Computed values

Sn2LaKO6 [#123] ((100) plane strained biaxially by -1.6%) was studied in MACE-MPA-0 (machine-learned potential), where its E_strained − E_unstrained equals 7.420 meV per atom and its ⟨σ∥⟩ (tension positive) equals -5.592 GPa.
NbV2TiO8 [#47] (under uniaxial strain of -1.6% in the [100] direction) was studied in SevenNet-l3i5 (machine-learned potential), where its E_strained − E_unstrained equals 2.114 meV per atom and its stress along the uniaxial loading direction (positive for tension) equals -3.784 GPa.
Within Stillinger-Weber (force field), Cd5SSe4 [R3m] (+2% biaxial strain in the (001) plane) is found to have an E_strained − E_unstrained of 7.703 meV per atom and a ⟨σ∥⟩ (tension positive) of 2.223 GPa.
Within PET-OMat-S (machine-learned potential), Al2GaInN4 [#111] ([001] axis strained by +1.6%, remaining dimensions unchanged) is found to have an E_strained − E_unstrained of 2.341 meV per atom and a stress along the uniaxial loading direction (positive for tension) of 3.829 GPa.
Within EAM (force field), Co5Fe2 [#139] ((001) plane strained biaxially by -1%) is found to have an E_strained − E_unstrained of 0.556 meV per atom and a ⟨σ∥⟩ (tension positive) of -1.070 GPa.
Sc2CdTe4 [#82] (under uniaxial strain of -1.5% in the [001] direction) was studied in DFT (PBE), where its E_strained − E_unstrained equals 0.338 meV per atom and its stress along the uniaxial loading direction (positive for tension) equals -0.162 GPa.
Within Tersoff (force field), GeSi3 [#156] ((0001) plane strained biaxially by -2.4%) is found to have an E_strained − E_unstrained of 15.90 meV per atom and a ⟨σ∥⟩ (tension positive) of -5.272 GPa.
Within PBE+D3(BJ), CdI2-type hafnium(IV) selenide ((0001) plane strained biaxially by +1.5%) is found to have an E_strained − E_unstrained of 3.988 meV per atom and a ⟨σ∥⟩ (tension positive) of 1.997 GPa.
Within DFT (PBE), tetragonal SiS2 [I-42d] (-4.5% uniaxial strain along [100], other dimensions held) is found to have an E_strained − E_unstrained of 8.043 meV per atom and a stress along the uniaxial loading direction (positive for tension) of -2.619 GPa.
Within DFT (PBE), Ir6LaLuB4 [#191] (under uniaxial strain of +1.5% in the [0001] direction) (remark: doubtful) is found to have an E_strained − E_unstrained of 2.427 meV per atom.
BiSbSe3 [#160] (under uniaxial strain of -0.5% in the [11-20] direction) was studied in MACE-MPA-0+D3(BJ) (machine-learned potential), where its E_strained − E_unstrained equals 0.091 meV per atom and its stress along the uniaxial loading direction (positive for tension) equals -0.218 GPa.
sinoite (disilicon dinitride oxide) ((010) plane strained biaxially by -3.6%) was studied in PET-OMAD-S+D3(BJ) (machine-learned potential), where its E_strained − E_unstrained equals 27.41 meV per atom and its ⟨σ∥⟩ (tension positive) equals -10.63 GPa.